DFT results

CdMnSe₂ (Pm, monoclinic) by LDA -> net magnetic moment 0.00 μB/atom